First-principles data

[r²SCAN+U] K4Fe2O5 in P2_1/c, no. 14: volume = 17 Å³/atom
[r2SCAN] Cu2GeTeS2 in Imm2, no. 44: volume = 21 Å³/atom
[r2SCAN] TiWB in Cmcm, no. 63: magnetization M = 0.0 μ_B/atom
[r2SCAN] Cu2InAlSeS3 in P1, no. 1: heat of formation = -0.8 eV atom⁻¹
[r2SCAN] Th3RuTe2 in C2/m, (131) surface: E_vac − E_F = 3.3 eV
[r2SCAN] LaFeGe3 in I4mm, no. 107: ρ = 7.11 g/cm^3, energy relative to competing phases = 29 meV atom⁻¹, crystal binding energy relative to isolated atoms = 4.49 eV atom⁻¹, D(E_F) = 0.33 per eV per atom
[the single-layer tool (HSE06, on r²SCAN+D4's structure)] monoclinic germanium arsenide: HSE06 band gap of the free-standing monolayer = 2.19 eV
[the study of doping limits (r²SCAN, against HSE06's band edges)] NbSbO4 in P-1: E_F − E_V at the p-type doping limit = 1.03 eV